* Hf2S2SeTe (P3m1), fixed Mo2S2SeTe cell: PBE N(E) within ~0.2 eV of EF 0.700 states/eV per atom
* SnGeO4 (I-4m2): PBE lowest ω_opt(Γ) (< 0 if imaginary) 128.7 cm-1
* wurtzite MgO (P6_3mc), at 6 GPa: WC me* 0.36 m0
* AuAlSe2, 2D sheet, biaxial in-plane strain ε = +1.5%: MACE-MPA-0 (machine-learned potential) (remark: doubtful: it relaxed to a cell whose proportions differ from the given one's by over 8%; without LO-TO splitting) highest Γ-point phonon frequency 344 cm-1
* rock-salt CsCl (Fm-3m): PBEsol lattice parameter along the a axis 6.890 Å, ρ_calc 3.419 g cm⁻³, mean nearest-neighbour distance 3.445 Å, minimum pair distance r_min around Cs sites 3.445 Å; vs experiment: a = 7.1 Å (β (B1), above 730 K), density 3.23 g/cm³ (halite type, high-temperature phase)
* BiRuO3 (R3c), -1.6% biaxial strain parallel to (0001): MACE-MPA-0 (machine-learned potential) strain energy Es 4.429 meV per atom, average of the two in-plane principal stresses (tension taken as positive) -3.376 GPa
* ZrRuBi (P-62m), at 6 GPa: PBEsol ΔV/V0 -3.445 %
* In3Al5N8 (P3m1): PBEsol hole effective mass (harmonic mean over directions) 0.596 m0
* ScSn3Si4 (Pm-3m), under biaxial strain of +1.5% in the (001) plane, other dimensions fixed: PW91 N(E) within ~0.2 eV of EF 0.625 states/eV per atom
* Sc2Ru3Ni3C2 (P-4m2), -2% biaxial strain parallel to (001): PBE ε⊥ (normal to the (001) plane) 1.768 %
* ZrW2 (Fd-3m), -1.2% biaxial strain in the (001) plane: PW91+SOC N(E) within ~0.2 eV of EF 0.537 states/eV per atom
* GaAl2Sb3 (Imm2), +2% [010] uniaxial strain: PBE hole effective mass (harmonic mean over directions) 0.114 m0, strain energy Es 2.739 meV per atom, uniaxial stress (+ tensile, − compressive) 1.450 GPa